crystal	symmetry	system	method	remark	result
rhombohedral molybdenum disulphide	-	sheared by +2.25% between the [0001] and [11-20] axes	SevenNet-l3i5+D3(BJ) (machine-learned potential)	-	lowest optical phonon frequency at Γ (imaginary shown as negative) 247.9 cm⁻¹
Ag2Au2OSe	Amm2	-	DFT (PBE)	-	ΔEf 0.03 eV/atom
Cs2SnF6	P-3m1	-	WC	-	average volume per atom 19.2 Å3/atom
MoNb2N3	P4/mmm	-	revPBE	doubtful: it includes the strain energy of another functional's geometry	ΔEf -0.71 eV/atom